With r²SCAN+rVV10, we obtain for K5Pb3As3 in Pnma, #62 a nearest-neighbour bond length d(Pb–As) of 2.76 angstrom and a nearest-neighbour bond length d(K–As) of 3.18 angstrom.

With DFT (r2SCAN), we obtain for C-type RhP3O9 in Cc, #9 a bandgap pressure coefficient αP of 38.5 meV/GPa, a calculated band gap volume deformation potential of -2.55 eV, a calculated derivative of the smallest direct gap with respect to ln V of -2.55 eV and a bulk modulus of 66.4 GPa.

With DFT (r2SCAN), we obtain for Sc2CuGe in P2_1/m, #11 a single-crystal elastic constant C44 of 75.4 GPa, a single-crystal elastic constant C55 of 43.3 GPa, a single-crystal elastic constant C66 of 71.9 GPa, a single-crystal elastic constant C15 of 2.0 GPa, a single-crystal elastic constant C25 of -6.2 GPa and a single-crystal elastic constant C35 of 15.8 GPa.

With hybrid DFT (HSE06), we obtain for PdC10N2H10Cl2 in P-1, #2 a calculated VBM–CBM gap of 4.09 eV.

Calculations on YScP2 in R-3m, #166 with DFT (r2SCAN) yield a volume of 20.8 Å³/atom.

Calculations on RbTl2CuO2 in Pnnm with r²SCAN+rVV10 yield an electron effective mass m* of 0.43 m0.

Calculations on YCrB4 in Pbam, #55 with DFT (r2SCAN) yield a magnetic moment per atom of 0.00 μ_B/atom.

With DFT (r2SCAN), we obtain for Ta14AuS2 in R-3, #148 a density of states at the Fermi level of 0.68 per eV per atom.